formula & case & method & remark & energy of mixing from PbBi2Te4 and PbSb2Te4 as such sheets [meV/atom] \\
\hline
BiPb3Sb5Te12 & sheet & r2SCAN & doubtful: the cell and its end members may not have kept one structure & -0.341 \\